First-principles data

r2SCAN run on SrGa12O19 (P6_3mc) finished: calculated density = 6.14 g/cm³, energy above the convex hull of competing phases = -3 meV atom⁻¹, atomisation energy per atom = 4.98 eV/atom
r2SCAN run on NaRhCd3 (Cmmm) finished: calculated density = 6.62 g/cm³, atomisation energy per atom = 1.99 eV/atom, DOS at EF = 0.476 per eV per atom
r2SCAN run on spherocobaltite (CoCO3) finished: calculated density = 4.27 g/cm³, energy above the convex hull of competing phases = -67 meV atom⁻¹, atomisation energy per atom = 5.53 eV/atom [observed: density = 4.1 g/cm³ (spherocobaltite)]
r2SCAN run on Ti6PtGa (Pm-3) finished: calculated density = 7.16 g/cm³, energy above the convex hull of competing phases = 10 meV atom⁻¹, atomisation energy per atom = 5.08 eV/atom, DOS at EF = 1.07 per eV per atom
r2SCAN run on BaSF (C2/m) finished: calculated density = 4.57 g/cm³, energy above the convex hull of competing phases = -14 meV atom⁻¹, atomisation energy per atom = 4.90 eV/atom
r2SCAN+rVV10 run on wurtzite CdSe finished: calculated density = 5.59 g/cm³, energy above the convex hull of competing phases = -376 meV atom⁻¹, atomisation energy per atom = 2.74 eV/atom [observed: density = 5.66 g/cm³, cohesive energy = 484 kJ/mol (heats of formation)]
r2SCAN run on W2FeB2 (Immm) finished: calculated density = 14.30 g/cm³, energy above the convex hull of competing phases = 16 meV atom⁻¹, atomisation energy per atom = 6.96 eV/atom, DOS at EF = 0.41 per eV per atom
r2SCAN run on BaTa6O16 (Amm2) finished: calculated density = 8.13 g/cm³, energy above the convex hull of competing phases = 6 meV atom⁻¹, atomisation energy per atom = 7.27 eV/atom
r2SCAN run on Ta5Ga3 (I4/mcm) finished: calculated density = 13.90 g/cm³, energy above the convex hull of competing phases = 18 meV atom⁻¹, atomisation energy per atom = 6.36 eV/atom, DOS at EF = 0.52 per eV per atom
HSE06 run on Ti3B3N (Cmcm) finished: calculated density = 4.86 g/cm³, energy above the convex hull of competing phases = 19 meV atom⁻¹
r2SCAN run on Nb6NiRh (Pm-3) finished: calculated density = 8.95 g/cm³, energy above the convex hull of competing phases = 33 meV atom⁻¹, atomisation energy per atom = 6.28 eV/atom, DOS at EF = 0.76 per eV per atom
r2SCAN run on ScO2H (R-3m) finished: calculated density = 3.24 g/cm³, atomisation energy per atom = 5.76 eV/atom [observed: ScO2H (orthorhombic, Cmcm): density = 3020 kg/m³]
r2SCAN+U run on LiNiPO4 (Cmcm) finished: calculated density = 3.99 g/cm³, energy above the convex hull of competing phases = -13 meV atom⁻¹
r2SCAN+rVV10 run on orthorhombic SiP (Cmc21) finished: calculated density = 2.36 g/cm³, energy above the convex hull of competing phases = -43 meV atom⁻¹, atomisation energy per atom = 4.35 eV/atom [observed: density = 2.4 g/cm³ (powder)]
r2SCAN run on MgAl10O16 (R3m) finished: calculated density = 3.64 g/cm³, energy above the convex hull of competing phases = 30 meV atom⁻¹, atomisation energy per atom = 6.34 eV/atom
LDA run on TiS (P63/mmc) finished: calculated density = 4.77 g/cm³, energy above the convex hull of competing phases = 45 meV atom⁻¹, DOS at EF = 0.63 per eV per atom [observed: density = 4.57 g/cm³ (x-ray)]
PBEsol run on Sc3Co2 (C2/m) finished: calculated density = 4.89 g/cm³, energy above the convex hull of competing phases = 40 meV atom⁻¹, DOS at EF = 0.90 per eV per atom
r2SCAN run on YPt5Al2 (I4/mmm) finished: calculated density = 14.70 g/cm³, energy above the convex hull of competing phases = -43 meV atom⁻¹, atomisation energy per atom = 6.10 eV/atom, DOS at EF = 0.19 per eV per atom
r2SCAN+U run on Gd3CuO6 (Cmc2_1) finished: calculated density = 7.60 g/cm³, energy above the convex hull of competing phases = 88 meV atom⁻¹
r2SCAN run on TiZn2In (P4/mmm) finished: calculated density = 7.39 g/cm³, energy above the convex hull of competing phases = -2 meV atom⁻¹, atomisation energy per atom = 2.73 eV/atom, DOS at EF = 0.42 per eV per atom
r2SCAN run on CaNi3Zn2 (P6/mmm) finished: calculated density = 6.60 g/cm³, energy above the convex hull of competing phases = -12 meV atom⁻¹, atomisation energy per atom = 3.42 eV/atom, DOS at EF = 0.53 per eV per atom
PBEsol run on MnP-type IrSi (Pnma) finished: calculated density = 13.07 g/cm³, energy above the convex hull of competing phases = -36 meV atom⁻¹, DOS at EF = 0.37 per eV per atom [observed: density = 13.1 g/cm³]
r2SCAN run on CaB2C6 (Fmm2) finished: calculated density = 2.16 g/cm³, energy above the convex hull of competing phases = 48 meV atom⁻¹
r2SCAN+U run on Na4ZnO3 (Cc), spin polarisation off finished: calculated density = 2.91 g/cm³
r2SCAN run on HfAuGa (P-6m2) finished: calculated density = 13.60 g/cm³, energy above the convex hull of competing phases = 12 meV atom⁻¹, atomisation energy per atom = 4.78 eV/atom, DOS at EF = 0.29 per eV per atom
r2SCAN+rVV10 run on MgInF5 (C2/c) finished: calculated density = 4.04 g/cm³, energy above the convex hull of competing phases = 146 meV atom⁻¹, atomisation energy per atom = 4.41 eV/atom
r2SCAN+rVV10 run on K2Ge(OH)6 (R-3) finished: calculated density = 2.97 g/cm³, energy above the convex hull of competing phases = -26 meV atom⁻¹, atomisation energy per atom = 3.96 eV/atom
r2SCAN run on LiAlTiO4 (P4_322) finished: calculated density = 3.55 g/cm³, energy above the convex hull of competing phases = 34 meV atom⁻¹, atomisation energy per atom = 6.13 eV/atom
r2SCAN run on Mn2FeB2 (P4/mbm) finished: calculated density = 6.96 g/cm³, energy above the convex hull of competing phases = 37 meV atom⁻¹, atomisation energy per atom = 5.04 eV/atom, DOS at EF = 0.52 per eV per atom
r2SCAN run on Nb5Te4 (I4/m) finished: calculated density = 8.11 g/cm³, energy above the convex hull of competing phases = 17 meV atom⁻¹, atomisation energy per atom = 5.03 eV/atom, DOS at EF = 0.57 per eV per atom
r2SCAN run on TiV3 (Fm-3m), spin polarisation off finished: calculated density = 5.90 g/cm³, atomisation energy per atom = 4.58 eV/atom, DOS at EF = 1.859 per eV per atom
r2SCAN+U run on Gd2Mo2O7 (I4_1/a) finished: calculated density = 7.35 g/cm³, energy above the convex hull of competing phases = -30 meV atom⁻¹